At the SevenNet-0 (machine-learned potential) level, substitutional bismuth on the aluminum site (next to 6 Al and 8 Ru) in Ru<sub>2</sub>Al<sub>3</sub> (space group I4/mmm, no. 139) (sublattice concentration 1/15) shows a substitution energy of 2.0 eV.

At the DFT-LDA level, a neutral Te vacancy in NaInSeTe (space group Cc) (32-atom cell) shows a theoretical widest gap near the Fermi level of 1.308 eV and a theoretical gap between filled and empty levels of 1.308 eV.